First-principles data

trigonal intermetallic ZrNiCuAl in P-3m1; WC; formation energy -0.53 eV per atom